Computed values

| Formula | Symmetry | Case | Method | Remark | Result |
|---|---|---|---|---|---|
| Sc2CF2 | R-3m | sheet, 1 layer | HSE06+D3 | - | EA 3.46 eV |
| HgAsP | - | slab model of the (11-20) surface, about 9 Å thick (on the ordered crystal's own axes) | HSE06 | - | calculated energy gap 0.38 eV |
| ThSi2-type YSi2 | - | Pb replacing Si (Pb_Si), 1 in 20 | r²SCAN | - | substitutional energy 1.53 eV |
| Y2CI2 | P-3m1 | freestanding sheet, 2 layers | HSE06+D3 | - | cleavage energy 0.19 J m-2 |
| Mg3ZnSe3Te | Pm | - | SCAN+rVV10 | - | mean atomic volume 26.6 A^3/atom |
| PbFCl-type PbFI | - | freestanding sheet, 1 layer | HSE06 | - | calculated direct gap E_g,dir 3.636 eV |
| Sr2Rh4BiSb3 | C222 | neutral vacant Sr site (Va_Sr), 30-atom cell | r²SCAN+SOC | - | density of states within about 0.4 eV of the Fermi energy 0.669 states/eV per atom |
| PuOs2Si2 (100) | I4/mmm | 8.2 Å film | LDA | doubtful: it includes the strain energy of another functional's geometry | specific surface energy 2.62 J m-2 |
| TaNbC2 | R3m | - | BLYP | - | density of states within about 0.4 eV of the Fermi energy 0.355 states/eV per atom |
| CsNa2CuS2 | I4/mmm | - | OFR2 | - | effective mass of electrons 0.36 mₑ |
| Al5P4Sb | Cm | - | PBEsol | - | mean atomic volume 21.9 A^3/atom |
| Ge3Bi2S6 | Cm | As substituting for S (site 3 of 6), 1 in 18 | rVV10 | - | density of states within about 0.4 eV of the Fermi energy 0.167 states/eV per atom |
| In2Al2AsSb3 | P3m1 | neutral Al vacancy (next to 1 As and 3 Sb), 32-atom cell, from the pure elements | PBEsol | doubtful | formation enthalpy 2.42 eV |
| Y8IrZn2 | C2/m | - | PET-OMat-S (machine-learned potential) | - | mean atomic volume 26.6 A^3/atom |
| In2Al2PSb3 (010) | Cm | 6.6 Å film | PBEsol | - | specific surface energy 0.59 J m-2 |
| Hf2Zr2N3 | C2/m | - | HSE06 | - | calculated energy gap 0.00 eV |
| Mn3Al9Si | P63/mmc | - | HSE06 | doubtful: the moment doesn't fit the electron count, so bands are partly filled on this k-mesh | calculated occupied-unoccupied gap 0.000 eV; largest on-site spin moment 2.503 Bohr magnetons |
| Rb2NaLiCu2As2 | Pm | - | r²SCAN | - | mean atomic volume 27.0 A^3/atom |
| CsAgTeS3 | P21/c | P substituting for S (site 3 of 3), 1 in 12 | PBEsol | doubtful | substitutional energy 1.73 eV |
| MnCo2 | Cmcm | - | PBEsol | - | bulk modulus B 306 GPa |
| YbPb (110) | P4/mmm | 10.0 Å film | HISS | - | calculated energy gap 0.00 eV |
| TaCo5 | Cmmm | - | PBEsol | - | longitudinal wave velocity of the polycrystalline aggregate 5.870 km s⁻¹; transverse sound velocity v_t of the polycrystalline aggregate 3.158 km s⁻¹; elastic-constant Debye temperature T_D 468.2 K |
| ScVAu4 | P4/mmm | Zn substituting for Au (next to 5 Au, 4 Sc and 1 V), 1 in 16 | HSE06 | doubtful: the cells may be in different spin or electronic states, so their differences needn't come from the stated change | density of states within about 0.4 eV of the Fermi energy 0.254 states/eV per atom; electron spin polarization in an energy window around E_F 2.49 %; net spin magnetization integrated over the cell 8.1 Bohr magnetons |
| Sc5NiAg4 | - | slab model of the (110) surface, about 9 Å thick (on the ordered crystal's own axes), with Cd for the outermost Ag | PBEsol | - | mean distance to the closest neighbouring atom 2.781 Å; thickness between the outermost atoms 7.564 Å; shortest interatomic distance between a substituted site and the remainder of the film 2.908 Å |